Within r2SCAN meta-GGA, hexagonal Bi2 Ge3 O9 (P63/m) (temperature: 300 K) is found to have a four-phonon percentage of the total scattering rate of heat-carrying phonons of 11 and a coherence contribution to lattice thermal conductivity in percent of 25.